Simulation summary

[r²SCAN+rVV10] SiAs2S5 [C2]: volume = 28.6 A^3/atom
[r2SCAN meta-GGA] LiBH4 (lithium borohydride) [I-42m]: crystal density = 0.79 g cm⁻³, E_coh = 3.20 eV atom⁻¹ [expt.: LiBH4 (Pnma): density 0.68 g/cm³]
[r2SCAN meta-GGA] ZrRe4B4 [P42/n]: B p partial density of states at the Fermi level = 0.056 per eV per atom of any kind
[r2SCAN meta-GGA] ThCoRuB2 [C2/c]: formation enthalpy = -0.53 eV atom⁻¹
[r²SCAN+rVV10] In(TeO3)Cl [P21/c]: calculated minimum direct band gap = 3.68 eV
[r2SCAN meta-GGA] SrCuPt2O6 [Cmmm]: calculated energy band gap = 0.15 eV
[DFT (PBE)] NbOCl2 (niobium oxide dichloride) [C2/m]: magnetic moment = 0.00 μ_B/atom
[r2SCAN meta-GGA] Y6Fe7Al5 [R-3m]: volume = 18.3 A^3/atom
[HSE06 hybrid DFT] Sn2Mo3O8 [Cm]: calculated minimum direct band gap = 2.21 eV
[r²SCAN+U] CrWCl4F2 [P4/m]: volume = 21.4 A^3/atom
[r2SCAN meta-GGA] Rb2TiIrO6 [Cmc21]: maximum local magnetic moment = 0.96 μB, net magnetization = 0.00 T, lowest energy among non-FM spin configurations, referenced to FM = -63 meV per magnetic atom
[r²SCAN+U+rVV10] TlCrCl3 [P21/c]: calculated minimum direct band gap = 1.73 eV